When Cd3HgSTe3 [#6] ((100) in-plane biaxial strain of +0.5%) is calculated with DFT (PBEsol), the longest distance from S to its first shell of neighbours is 2.651 Å and the strain normal to the (100) plane is -0.392 %. We ran DFT (PBE) on La2PtZn [#123] and found that its formation energy is -0.69 eV/atom. We ran HSE06@PBE on GaAl2As2P [#8] (uniaxial [100] strain of +3.6%) and found that its calculated smallest direct gap is 2.043 eV. When AgTe2Se [#139] (uniaxial [001] strain of -3%) is calculated with r2SCAN meta-GGA (remark: doubtful), the energy relative to the unstrained cell is 5.379 meV/atom. When Al2PAs [#160] (pressure: 2 GPa) is calculated with DFT (PBEsol), the hole mass (harmonic mean over directions) is 0.285 m_e. We ran AM05 on TiS2 [P-3m1] (+1.2% uniaxial strain along [1-100]) and found that its density of states within about 0.2 eV of the Fermi level is 0.186 states/eV per atom and its mean Fermi velocity is 3.334 10⁵ m/s. When BaAl2ZrO6 [R32] is calculated with RPBE, the calculated smallest direct gap is 3.105 eV. When clinopyroxene MgGeO3 [C2/c] (+4.5% uniaxial strain along [001]) is calculated with DFT (PBE) (remark: doubtful), the shortest distance from O to its first shell of neighbours is 1.733 Å.